First-principles data

[r²SCAN+rVV10] monoclinic K2Y2PuS6 in C2/m: magnetisation μ0M = 0.15 T
[DFT (r2SCAN)] tetragonal Fe2Rh4ZnAl in P4/mmm: magnetisation μ0M = 0.99 T, degree of spin polarisation at the Fermi energy = 51 %
[DFT (r2SCAN)] orthorhombic Cr2MnFe in Pmmm: magnetisation μ0M = 0.71 T, degree of spin polarisation at the Fermi energy = 87 %
[DFT (r2SCAN)] triclinic MnFe4Ga in P-1: magnetisation μ0M = 2.15 T, degree of spin polarisation at the Fermi energy = -42 %
[DFT (r2SCAN)] Sc4SnSbN in Cmcm: magnetisation μ0M = 0.13 T, degree of spin polarisation at the Fermi energy = 27 %
[DFT (r2SCAN)] tetragonal TiTaCrRu in P4mm: magnetisation μ0M = 0.15 T, degree of spin polarisation at the Fermi energy = -54 %
[DFT (r2SCAN)] tetragonal Sc4FeGa3 in P4/mmm: magnetisation μ0M = 0.079 T, degree of spin polarisation at the Fermi energy = -14 %
[DFT (r2SCAN)] cubic Fe2IrSi in F-43m: magnetisation μ0M = 1.23 T, degree of spin polarisation at the Fermi energy = 2 %
[r²SCAN+U] EuCrF5 in P21/c: magnetisation μ0M = 1.09 T, degree of spin polarisation at the Fermi energy = 100 %
[DFT (r2SCAN)] hexagonal LaSc2Ni9 in P63/mmc: magnetisation μ0M = 0.080 T, degree of spin polarisation at the Fermi energy = -37 %
[DFT (r2SCAN)] monoclinic K3NpV2S6 in C2/m: magnetisation μ0M = 0.34 T, degree of spin polarisation at the Fermi energy = 100 %
[r²SCAN+U] Ba9Ca3La4Fe8O30 in P1: magnetisation μ0M = 0.28 T
[r²SCAN+U+rVV10] monoclinic BiCrI6 in C2: magnetisation μ0M = 0.11 T
[r²SCAN+rVV10] monoclinic Cs3Sc2ZrTe6 in C2/m: magnetisation μ0M = 0.011 T, degree of spin polarisation at the Fermi energy = 19 %
[DFT (r2SCAN)] tetragonal CeIrGaH in P4/nmm: magnetisation μ0M = 0.16 T, degree of spin polarisation at the Fermi energy = 60 %
[r²SCAN+U] monoclinic Tl2Pb2NpO6 in C2/m: magnetisation μ0M = 0.052 T